Cr on Hf's site in monoclinic HfO2 (P21/c) (charge -2, spin 2, about C1 symmetry, nucleus: O with 2 Hf at 1.97 to 2.08 Å and 1 Cr at 1.98 Å, 1.98 Å from the atom with the most spin) was studied in DD-PBE0 on HSE06 geometries, where its ¹⁷O hyperfine coupling (Axx + Ayy + Azz)/3 equals 0.51 MHz, its electron–nuclear dipolar coupling constant T for ¹⁷O (A∥ = A_iso + 2T) equals 0.65 MHz, its ¹⁷O quadrupolar coupling constant CQ equals 0.92 MHz and its site spin magnetisation (Voronoi-cell integration) equals 0.043 electrons.

Within r2SCAN on HSE06 geometries, N_{O}-Cu_{i} in low quartz (O2Si) (charge -1, spin 1/2, about C1 symmetry, nucleus: O with 2 Si at 1.59 to 1.65 Å, 3.7 Å from the atom with the most spin) (remark: this charge is never the stable one; in a test radical the isotropic part was over 25% off the all-electron value) is found to have a ¹⁷O hyperfine coupling (Axx + Ayy + Azz)/3 of -9.47 MHz and an electron–nuclear dipolar coupling constant T for ¹⁷O (A∥ = A_iso + 2T) of -1.39 MHz.